Computed values

Within LAK on r2SCAN geometries, an O atom (neighbours Ga at 1.92 Å (which has 4 O), Zn at 1.98 Å (5 O), In at 2.23 Å (5 O), In at 2.35 Å (5 O); 2.49 Å from the defect) at interstitial H (charge -1; as H on metal; nearest metals In at 1.9 Å, Ga at 2.0 Å, Zn at 2.6 Å, Ga at 3.1 Å and Zn at 3.4 Å) in InGaZnO4 in the amorphous state (remark: such values missed their lab check; a learned potential made the glass; usually not the lowest form at this charge) is found to have a quadrupole coupling C_Q of ¹⁷O of 3.56 MHz and a field-gradient asymmetry η of 0.78.